{"compound": "bare CoSi₂(111) slab whose topmost trilayer is Si–Co–Si", "system": "surface Co atom (bonded to 7 Si, and to N of the adsorbate; 0.6 Å below the adsorbate-free surface's top heavy atom) beside intact adsorbed N2O, at a coverage of 0.91/nm²", "method": "PBEsol ΔSCF on r2SCAN+rVV10 geometries", "remark": "its lab check passed, but had no case like this; its calibration, in a metal, may not carry over; at best metastable, as a reacted form is lower", "core-level Co 2p3/2 binding energy (from the Fermi level, calibrated to one measured line) [eV]": 778.66}
{"compound": "bare Co(0001)", "system": "surface Co atom (bonded to 9 Co, and to O of the adsorbate; 0.2 Å above the adsorbate-free surface's top heavy atom) beside intact adsorbed MeOH, coverage 1.19 per nm²", "method": "RPBE ΔSCF on r2SCAN+rVV10 geometries", "remark": "its calibration, in a metal, may not carry over; about the mean of a spin-split line", "core-level Co 2p3/2 binding energy (from the Fermi level, calibrated to one measured line) [eV]": 778.15}